Simulation summary

[r²SCAN+rVV10, for the best-conducting or the mean polarisation] Ti3Mo2 [I4/mmm] (remark: above a zero of ε1 at 1.60 eV that is too damped to count): energy of the lowest plasmon for the best-conducting or the mean polarisation = 10.85 eV